Simulation summary

TASK predicts that Sn on Ga's site with added H near the interface of amorphous Al2O3 on amorphous InGaZnO4 (0.6 Å into the amorphous InGaZnO4 from interface 1) (remark: one site in one model; one charge is only metastable; the glass itself may hold the carrier; includes a wider rearrangement of the stack; the same calculation in HSE06 missed its lab check) has a (+2/+1) charge transition level above the a-InGaZnO4 VBM of 3.04 eV.